m-HfO2, C–S complex (C_O–S_O), charge -1, spin 1/2, on the O site with 4 Hf at a mean 2.20 Å and the O site with 3 Hf at a mean 2.08 Å, about C1 symmetry, nucleus: Hf with 5 O at 2.04 to 2.35 Å, 1 C at 2.17 Å and 1 S at 2.54 Å, 2.17 Å from the atom with the most spin by HSE06 hybrid DFT (remark: this charge is never the stable one; the isotropic part lacks core polarization) -> isotropic ¹⁷⁷Hf hyperfine coupling a -16.6 MHz, axial ¹⁷⁷Hf hyperfine coupling b (A∥ = a + 2b) 1.62 MHz
Ga atom dissolved interstitially in amorphous Ru37Ta37N26, relaxed from the largest voids, mean over sites by r2SCAN meta-GGA (remark: a learned potential made the glass) -> Bader charge of Ga (at the easiest hop's saddle) -0.02 e, Bader volume of Ga (at the easiest hop's saddle) 14.4 Å³, magnetic moment of Ga (at the easiest hop's saddle) 0 μB, distance from Ga to its nearest atom (at the easiest hop's saddle) 2.25 Å
BN [F-43m], primary N recoil, bonded to 4 B, 184-atom cell at 0 K, kicked about 3° off [111], 68° from pointing at a bonded neighbour, on a line that passes 0.2 Å from the B atom 4.7 Å ahead, one trajectory after a recoil of 32.6 eV by HSE06 on r2SCAN geometries (remark: not checked against measurements) -> potential energy over the perfect crystal's (at the trajectory's highest frame) 25.34 eV
BHOC(CF3)(CHC(CF3)(O))* → hfac* + BH* on Rh(100), hfac: hexafluoroacetylacetonate by RPBE//rev-vdW-DF2 (remark: not checked against measurements) -> reaction energy (each species adsorbed separately) -0.40 eV
single Au adatom at an A step (with a square microfacet) of Pt(111) by DFT (PBEsol) (remark: the same calculation in r2SCAN+rVV10 missed its lab check on barriers) -> hopping barrier on the upper terrace 0.186 eV, hopping barrier along the step's foot 0.561 eV, barrier for descending the step by a hop, from its upper edge 0.182 eV, Ehrlich-Schwoebel barrier by a hop (descent saddle less terrace saddle) -0.223 eV, barrier for descending the step by exchange, from its upper edge 0.681 eV, Ehrlich-Schwoebel barrier by exchange (descent saddle less terrace saddle) 0.277 eV
clean (110) facet of RuAl, ordered monolayer of the thiol C6H6S (R-SH → RS* + ½ H2, R = phenyl) by rev-vdW-DF2 (remark: this kind of calculation missed its lab check; r2SCAN+rVV10's magnetism here may be an artefact; at one density or more, a ring has leant over, and binds through its carbons) -> packing density with the lowest energy per molecule (out of 3.19 and 3.99) 3.19 molecules/nm²
α-cristobalite SiO2(101) with a single-silanol density of 4.9 nm⁻², reaction O-H* + B(OiPr)3 → O-B(OiPr)2* + iPrOH (first ligand exchange), 1.63 nm² cell by transition-state theory on HSE06-D3(BJ)//r2SCAN+rVV10 with a ωB97M-V cluster correction (remark: r2SCAN+rVV10 missed its lab check on barriers) -> log10 of the rate constant of crossing the barrier in s⁻¹ (from the adsorbed state, 100 °C) -0.5, log10 of the rate constant of crossing the barrier in s⁻¹ (from the adsorbed state, 200 °C) 2.1, log10 of the rate constant of crossing the barrier in s⁻¹ (from the adsorbed state, 300 °C) 3.8, log10 of the rate constant of crossing the barrier in s⁻¹ (from the adsorbed state, 400 °C) 4.9
Ru(EtCp)2 adsorbed on bare wurtzite ZnO(10-10), coverage 0.54 per nm², intact by r2SCAN+rVV10 -> deformation energy of the surface 0.62 eV, deformation energy of the adsorbate 0.34 eV, interaction energy of the deformed adsorbate and surface -2.43 eV, nonlocal dispersion term of the adsorption energy -0.77 eV